Computed values

r2SCAN gives W in Im-3m (in uniaxial strain normal to (110), lateral lattice held) (remark: not checked against measurements; approximate; only a few wavevectors were tested) a soft-phonon-limited theoretical strength (true stress) of 54.1 GPa and an engineering strain at which the crystal first becomes unstable in tension of 21.5 %.

r2SCAN gives Rh in Fm-3m, #225 (tensile loading in the [111] direction, uniaxial stress state) (remark: not checked against measurements; run without spin, though a magnetic state lies lower at the highest stress; approximate; only a few wavevectors were tested) a soft-phonon-limited theoretical strength (true stress) of 30.0 GPa and an engineering strain at which the crystal first becomes unstable in tension of 9.0 %.